monoclinic Ge1 In2 S6 Si1 [Cm, monoclinic] was studied in optB86b-vdW (remark: doubtful), where its hole mass (harmonic mean over directions) equals 0.672 m_e.
cubic H6 Ir1 Na1 Pb1 [F-43m, cubic] was studied in vdW-DF-cx (remark: doubtful), where its hole mass (harmonic mean over directions) equals 2.400 m_e.
tetragonal Bi1 La1 O2 S1 [I4mm, tetragonal] was studied in PBEsol (remark: doubtful), where its hole mass (harmonic mean over directions) equals 1.609 m_e.
rhombohedral H2 I1 La1 [R-3m, rhombohedral] was studied in LDA, where its hole mass (harmonic mean over directions) equals 1.055 m_e.
TiP2S6 [R3] was studied in r2SCAN+D3(BJ)-ATM, where its hole mass (harmonic mean over directions) equals 1.236 m_e.
Within r2SCAN, InAl3PSb3 [R3m] is found to have a hole mass (harmonic mean over directions) of 0.212 m_e and a highest zone-centre vibration of the computed cell of 357.6 cm⁻¹.
BaAl2S4 [I422] was studied in PBEsol (remark: doubtful: two programs disagree under PBEsol), where its hole mass (harmonic mean over directions) equals 1.136 m_e.
triclinic Ag4 Ge1 S6 Ti1 [P1, triclinic] was studied in r2SCAN+SOC (remark: doubtful), where its hole mass (harmonic mean over directions) equals 1.154 m_e.
Within TASK, rhombohedral Al3 As4 In2 Sb1 [R3m, rhombohedral] is found to have a hole mass (harmonic mean over directions) of 0.260 m_e.
monoclinic F4 Gd3 O4 Y1 [Cm, monoclinic] was studied in PBEsol (remark: doubtful), where its hole mass (harmonic mean over directions) equals 1.758 m_e.
orthorhombic Al2 Ga1 N4 Sc1 [Pmm2, orthorhombic] was studied in PBEsol (remark: doubtful), where its hole mass (harmonic mean over directions) equals 0.899 m_e.
rhombohedral Au1 Ir1 S2 [R-3m, rhombohedral] was studied in PBEsol, where its hole mass (harmonic mean over directions) equals 0.584 m_e, its shear modulus (Hill average) equals 38.86 GPa, its Young's modulus (Hill average) equals 106.4 GPa, its elastic constant C11 equals 177.3 GPa and its elastic constant C12 equals 78.81 GPa.
Within r2SCAN, ScBiO4 [C2/c] is found to have a hole mass (harmonic mean over directions) of 3.235 m_e.
Sc2AlN3 [P21/m] was studied in WC, where its hole mass (harmonic mean over directions) equals 0.422 m_e.
Within PBEsol, monoclinic Ag1 Cd2 Ga1 S3 Se1 [Cm, monoclinic] is found to have a hole mass (harmonic mean over directions) of 0.308 m_e, a shear modulus (Hill average) of 18.81 GPa, a Young's modulus (Hill average) of 51.31 GPa, a highest zone-centre vibration of the computed cell of 331.2 cm⁻¹, an energy of mixing from AgCd2GaS4 and AgCd2GaSe4 in the I-42m structure of 3.050 meV/atom and a Poisson's ratio (Hill average) of 0.364.
LaAlCN2O2 [P3m1] was studied in LDA, where its hole mass (harmonic mean over directions) equals 1.612 m_e.
Within LDA, rhombohedral As1 Mg1 O3 [R-3, rhombohedral] is found to have a hole mass (harmonic mean over directions) of 2.168 m_e.
triclinic Ag2 Br2 Hg1 I2 [P1, triclinic] was studied in r2SCAN, where its hole mass (harmonic mean over directions) equals 0.635 m_e.
orthorhombic Bi2 La1 O4 Se2 Y1 [Amm2, orthorhombic] was studied in MVS, where its hole mass (harmonic mean over directions) equals 0.862 m_e.
Within PBEsol, SrRuHgH6 [R3m] is found to have a hole mass (harmonic mean over directions) of 3.395 m_e, a shear modulus (Hill average) of 20.26 GPa, a Young's modulus (Hill average) of 52.37 GPa, an elastic constant C11 of 108.0 GPa and an elastic constant C12 of 34.10 GPa.
monoclinic Cd1 K2 S2 Te2 Th1 [P2/m, monoclinic] was studied in EV93, where its hole mass (harmonic mean over directions) equals 0.506 m_e.
Within AM05, monoclinic Au2 Cl2 Cs1 I1 [P21/m, monoclinic] (remark: doubtful) is found to have a hole mass (harmonic mean over directions) of 1.649 m_e.
tetragonal Cd1 Hg2 Se1 Te2 [I-4m2, tetragonal] was studied in TASK, where its hole mass (harmonic mean over directions) equals 0.093 m_e.
Within PBEsol, tetragonal F5 Mo1 Na2 [P4/mmm, tetragonal] (remark: not the ground state; doubtful) is found to have a hole mass (harmonic mean over directions) of 2.372 m_e.